DFT results

We ran PBEsol on PrNiSi2 (space group Amm2) and found that its formation energy is -0.43 eV per atom. When Ba3SiO (space group Imma) is calculated with r2SCAN, the lattice constant a is 7.564 Å, the lattice constant b is 10.78 Å, the lattice constant c is 7.573 Å, the density is 4.908 g/cm³ and the mean distance to the nearest neighbour is 2.834 Å. We ran PBEsol on Hf4N (space group Cmmm, orthorhombic) and found that its density of states within about 0.2 eV of the Fermi level is 0.496 states/eV per atom, its Drude plasma energy (mean over directions) is 2.746 eV and its resistivity times mean free path, ρλ (mean over directions) is 22.45 10⁻¹⁶ Ω m². When MgPb3S4 (space group R-3m, rhombohedral) is calculated with PBEsol (remark: doubtful: the gap is so narrow that the bands may be inverted), the electron effective mass is 0.26 electron masses. When NbReS3Se (space group P3m1, trigonal) is calculated with r2SCAN+D3(BJ), the volume is 19.0 Å³ per atom. We ran PBEsol+D3(BJ) on CdRbSb (space group P63/mmc, hexagonal) and found that its calculated smallest direct gap is 0.267 eV. When Ir2RhSc (space group P4/mmm, tetragonal) is calculated with PBEsol, the bulk modulus is 252 GPa. We ran PET-OMAD-S (machine-learned potential) on Rh3ScY2 (space group P4/mmm, tetragonal) and found that its shear modulus (Hill average) is 36.44 GPa, its Young's modulus (Hill average) is 99.21 GPa, its elastic constant C11 is 157.9 GPa, its elastic constant C12 is 93.33 GPa, its elastic constant C13 is 102.4 GPa and its elastic constant C33 is 162.1 GPa.